DFT results

monoclinic Pd2Sr2TeSeO12 (C2, No. 5) by r2SCAN => calculated band gap 2.0 eV
orthorhombic PtRh5TaTi (Pmm2, No. 25), cell parameters taken from TiTaCo5Pt by r2SCAN => B_0 578 GPa
ScTaN2O (P4mm), at 10 GPa by r2SCAN => CBM effective mass 0.30 mₑ
RuFeO3 (R3c) by CHGNet 0.3.0 (machine-learned potential) (remark: doubtful: it relaxed to a cell whose proportions differ from the given one's by over 8%) => Hill shear modulus 27.59 GPa, isotropic Young's modulus in the Voigt–Reuss–Hill (VRH) scheme 77.98 GPa, elastic stiffness coefficient c11 203.0 GPa, elastic stiffness coefficient c12 143.2 GPa, elastic stiffness coefficient c13 133.4 GPa, elastic stiffness coefficient c33 152.0 GPa